[HSE06+D3(BJ)] trigonal AlHBrI (P-3m1, trigonal): calculated band gap E_g = 0.3 eV
[DFT-r2SCAN] tetragonal CrRh6Ag (P4/mmm, tetragonal) (remark: without LO-TO splitting): top zone-centre optical mode = 248 cm-1
[DFT-PBEsol] orthorhombic chromium phosphide (Cmcm, orthorhombic): mean density of states in a window of roughly ±0.2 eV centred on E_F = 0.955 states/eV per atom, mean Fermi speed = 2.425 10⁵ m/s
[DFT-PBEsol] cubic Ba2BiAsO6 (Fm-3m, cubic): mean atomic volume = 14 Å^3/atom
[DFT-r2SCAN] rhombohedral MnCr2SnO6 (R3, rhombohedral): ΔH_f = -2.1 eV/atom
[PBEsol+DMFT] monoclinic C12H20CoN2O12 (C2/m, monoclinic), at 1.5 GPa: maximum dynamically screened moment of a d shell in the paramagnetic state = 2.866 μ_B, max. instantaneous d moment = 2.889 μ_B
[DFT-r2SCAN] monoclinic W2RhNi8 (C2/m, monoclinic): mean density of states in a window of roughly ±0.4 eV centred on E_F = 0.929 states/eV per atom
[DFT-r2SCAN] monoclinic Y4OTe5 (C2/m, monoclinic) (remark: doubtful: it relaxed to a cell whose proportions differ from the given one's by over 8%): lowest ω_opt(Γ) (< 0 if imaginary) = -51.81 cm-1